First-principles data

According to LAK on r2SCAN geometries, a Ga atom (neighbours O at 1.81, 1.85 and 1.85 Å; H at 1.62 Å; nearest metal Ga at 3.09 Å; 1.62 Å from the defect) at an O vacancy holding two H (charge 0; as two H on metals; the missing O was bonded to 3 Ga; nearest metals Ga at 1.8 Å, Ga at 2.1 Å, Ga at 2.2 Å, Ga at 3.1 Å and Zn at 3.4 Å) in amorphous oxide of Ga and Zn in the atomic ratio 5:1 (remark: such values missed their lab check; a learned potential made the glass) has a ⁷¹Ga quadrupolar coupling constant C_Q of -9.9 MHz and an EFG asymmetry parameter η of 0.73.
According to LAK on r2SCAN geometries, a Ga atom (bonded to 4 O at 1.82 to 1.93 Å) in amorphous oxide of In and Ga in the atomic ratio 1:5 (non-defective cell, melt-quench realization 5) (remark: such values missed their lab check; a learned potential made the glass) has a ⁷¹Ga quadrupolar coupling constant C_Q of -18.8 MHz.